Simulation summary

Task: estimate the SevenNet-l3i5 (machine-learned potential) result for LiLaRu₂O₆ (P4/mmm).
Answer: single-crystal elastic constant C44 13.97 GPa, Poisson's ratio from the Hill-averaged bulk and shear moduli 0.415, isotropic aggregate VP 5.903 km/s, transverse elastic wave velocity in the polycrystal 2.254 km/s and elastic-constant Debye temperature TD 329.6 K

Task: estimate the r2SCAN result for K5PdAgO2 (P4/mmm) (+2% uniaxial strain along [001]).
Answer: strain-induced change in total energy 1.959 meV per atom and axial stress under uniaxial loading (tensile positive) 1.148 GPa

Task: estimate the r2SCAN result for Ti₂Cu₂WRu₃ (P4mm).
Answer: compression modulus 214 GPa

Q: What does r2SCAN give for wolframite-type ScTaO4 (P2/c) (+2.4% uniaxial strain along [010])?
A: The theoretical minimum vertical band gap is 4.555 eV.

Q: What does r²SCAN+rVV10 give for Ge2TeSe (P4/mmm)?
A: The cell parameter a is 4.087 Å, the length of lattice vector c is 5.782 Å, the volumetric mass density is 6.050 g/cm^3, the average nearest-neighbor distance ⟨dNN⟩ is 2.890 Å, the shortest Te nearest-neighbour distance is 2.890 Å and the distance from tellurium to the furthest atom in its first coordination sphere is 2.891 Å.

Task: estimate the OFR2 result for SrRhCuGe₂ (I4̄m2).
Answer: density of states N(E) averaged over approximately EF ± 0.2 eV 0.577 states/eV per atom

Task: estimate the PBEsol result for ScMn2Al5 (I4/mmm) (+1.6% biaxial strain in the (001) plane).
Answer: net magnetic moment μ 0.00 μB per atom

Task: estimate the MACE-MPA-0 (machine-learned potential) result for MgSc₃Se (Cmmm) (remark: without LO-TO splitting).
Answer: ω_max(Γ) 348 cm^-1

Task: estimate the PET-OMat-S (machine-learned potential) result for CrTi2HfN4 (Cmmm).
Answer: wavenumber of the lowest-lying optical phonon at the Brillouin zone centre (negative if imaginary) 98.75 cm^-1

Task: estimate the SevenNet-0 (machine-learned potential) result for Ga6PAs5 (C2) (+1% uniaxial strain along [100]).
Answer: strain-induced change in total energy 0.500 meV per atom and axial stress under uniaxial loading (tensile positive) 0.691 GPa

Task: estimate the PBEsol result for BiTlF₆ (Fm3̄m) (+2.4% uniaxial strain along [001]).
Answer: theoretical VBM–CBM gap 1.89 eV

Q: What does MACE-MPA-0 (machine-learned potential) give for AlGa (Pm3̄m)?
A: The formation enthalpy is 0.07 eV/atom.

Task: estimate the PBEsol+D3(BJ) result for C14H18Cu2Cl4N2 (C2/m) (remark: doubtful: the gap is so narrow that the bands may be inverted).
Answer: effective mass of electrons 2.54 m_0

Q: What does rMS-RPBEl give for TaW₃S₅Te₃ (P3m1) (-2.25% biaxial strain in the (0001) plane)?
A: The density of states N(E) averaged over approximately EF ± 0.4 eV is 0.252 states/eV per atom.

Q: What does r2SCAN give for In₄P₃As (R3m) (remark: without LO-TO splitting)?
A: The ω_max(Γ) is 331 cm^-1.

Task: estimate the r2SCAN result for KCdCl₂Br (P4/mmm).
Answer: formation enthalpy -1.61 eV/atom